## O vacancy capturing one H in amorphous In-Zn-O (In:Zn = 1:3), site mean
r2SCAN + transition-state theory results
remark: a learned potential made the glass; not checked against measurements; in r2SCAN it would probably ionise first at some sites
log10(k/s⁻¹) for the lowest-barrier M–H → hydroxyl conversion at 100 °C, q = +1: -1.2
log10(k/s⁻¹) for the lowest-barrier M–H → hydroxyl conversion at 250 °C, q = +1: 2.9
log10(k/s⁻¹) for the lowest-barrier M–H → hydroxyl conversion at 400 °C, q = +1: 5.2

## monoclinic zirconium oxide, C-for-O substitution, Wyckoff 4e, neighbour shell 3 × Zr + 1 × O, d_avg = 2.21 Å
r2SCAN meta-GGA results
remark: this charge state isn't settled
QTAIM charge of the C atom with the defect in the +6 charge state: 2.33 e
QTAIM charge of the C atom with the defect in the +4 charge state: 1.07 e
QTAIM charge of the C atom with the defect in the +3 charge state: 0.54 e
QTAIM charge of the C atom with the defect in the +1 charge state: -0.46 e
QTAIM charge of the C atom with the defect in the -1 charge state: -1.43 e
QTAIM charge of the C atom with the defect in the -2 charge state: -1.73 e